DFT results

RPBE//r²SCAN+rVV10 predicts that the reaction O-H* + SiH3Me → O-SiH2Me* + H2 (first ligand exchange) on OH-terminated amorphous SiO$_2$ (4.1 OH nm⁻²) (1.45 nm² cell) (remark: r2SCAN+rVV10 missed its lab check on barriers; one patch of a glass that a learned potential made) has an activation barrier (from the adsorbed state) of 1.68 eV, a transition-state energy (relative to the separated reactants) of 1.81 eV, a reverse barrier (from the adsorbed products) of 2.30 eV and an overall barrier (largest rise from any state to a later one, desorption included) of 1.81 eV. RPBE//r²SCAN+rVV10 gives the reaction PH3(g) + Cl* → PH2* + HCl(g) (exchange with a surface group; the two bonds swap partners) at a surface Si atom on Cl-covered Si(110) (1.25 nm² cell) (remark: not checked against measurements; includes the strain of a crowded layer) an activation barrier (from the adsorbed state) of 4.03 eV, a transition-state energy (relative to the separated reactants) of 4.11 eV, a reverse barrier (from the adsorbed products) of 3.42 eV and an overall barrier (largest rise from any state to a later one, desorption included) of 4.11 eV.